Simulation summary

According to r2SCAN+U shifted to the HSE06 gap, K2V2O5 (C2/m) has an energy at which direct absorption first reaches 1 per micrometre of 3.40 eV, a calculated absorption threshold measured from the band-gap energy of 0.15 eV, an energy at which direct absorption first reaches 10 per micrometre of 3.51 eV, an optical absorption coefficient for vertical transitions at a wavelength of 589 nm of 0.00 per μm and a photovoltaic efficiency limit of a 0.5 μm film from direct optical transitions of 1.6 %.

At the r2SCAN shifted to the HSE06 gap level, Ba₂PtSnO₆ (R3̄m) shows an energy at which direct absorption first reaches 1 per micrometre of 3.00 eV, a calculated absorption threshold measured from the band-gap energy of 0.24 eV, an energy at which direct absorption first reaches 10 per micrometre of 3.84 eV, an optical absorption coefficient for vertical transitions at a wavelength of 589 nm of 0.00 per μm and a photovoltaic efficiency limit of a 0.5 μm film from direct optical transitions of 4.7 %.

According to r2SCAN+rVV10 shifted to the HSE06 gap, CsMnCmSe₃ (Cmcm) has an energy at which direct absorption first reaches 1 per micrometre of 3.08 eV, a calculated absorption threshold measured from the band-gap energy of 0.16 eV, an energy at which direct absorption first reaches 10 per micrometre of 3.17 eV, an optical absorption coefficient for vertical transitions at a wavelength of 589 nm of 0.00 per μm and a photovoltaic efficiency limit of a 0.5 μm film from direct optical transitions of 3.8 %.

According to r2SCAN+rVV10 shifted to the HSE06 gap, TlScGeCl₆ (P312) has an energy at which direct absorption first reaches 1 per micrometre of 4.21 eV, a calculated absorption threshold measured from the band-gap energy of 0.15 eV, an energy at which direct absorption first reaches 10 per micrometre of 4.24 eV, an optical absorption coefficient for vertical transitions at a wavelength of 589 nm of 0.00 per μm and a photovoltaic efficiency limit of a 0.5 μm film from direct optical transitions of 0.0 %.

At the r2SCAN shifted to the HSE06 gap+SOC level, NaBiZn₂F₈ (Cmmm) shows an energy at which direct absorption first reaches 1 per micrometre of 5.29 eV, a calculated absorption threshold measured from the band-gap energy of 0.10 eV, an energy at which direct absorption first reaches 10 per micrometre of 5.33 eV, an optical absorption coefficient for vertical transitions at a wavelength of 589 nm of 0.00 per μm and a photovoltaic efficiency limit of a 0.5 μm film from direct optical transitions of 0.0 %.

At the r2SCAN+rVV10 shifted to the HSE06 gap level, C14H20CuN10O8 (P-1) shows an energy at which direct absorption first reaches 1 per micrometre of 4.78 eV, a calculated absorption threshold measured from the band-gap energy of 0.60 eV, an energy at which direct absorption first reaches 10 per micrometre of 6.80 eV, an optical absorption coefficient for vertical transitions at a wavelength of 589 nm of 0.00 per μm and a photovoltaic efficiency limit of a 0.5 μm film from direct optical transitions of 0.0 %.

According to r2SCAN shifted to the HSE06 gap, Tm₆UO₁₂ (R3̄) (remark: 4f levels left out) has an energy at which direct absorption first reaches 1 per micrometre of 4.53 eV, a calculated absorption threshold measured from the band-gap energy of 0.81 eV, an energy at which direct absorption first reaches 10 per micrometre of 4.97 eV, an optical absorption coefficient for vertical transitions at a wavelength of 589 nm of 0.00 per μm and a photovoltaic efficiency limit of a 0.5 μm film from direct optical transitions of 0.1 %.

At the r2SCAN shifted to the HSE06 gap+SOC level, Ba₄BiScTi₄O₁₅ (Cmmm) shows an energy at which direct absorption first reaches 1 per micrometre of 3.38 eV, a calculated absorption threshold measured from the band-gap energy of 0.39 eV, an energy at which direct absorption first reaches 10 per micrometre of 3.65 eV, an optical absorption coefficient for vertical transitions at a wavelength of 589 nm of 0.00 per μm and a photovoltaic efficiency limit of a 0.5 μm film from direct optical transitions of 1.5 %.